| crystal | symmetry | system | functional | longest center-to-vertex distance in the Ru coordination polyhedron [Å] | strain perpendicular to the (001) plane [%] |
|---|---|---|---|---|---|
| RuCo₄Al₅ | Cmmm, no. 65 | under biaxial strain of -0.8% in the (001) plane | r2SCAN | 2.508 | 0.554 |